DFT results

* Cd1 In1 K1 Mg1 S2 Se2 in No. 5: r2SCAN static k value 8.3
* Ra1 S1 Sr1 Te1 in No. 160, +2% uniaxial strain along [0001]: PBEsol static k value 13.5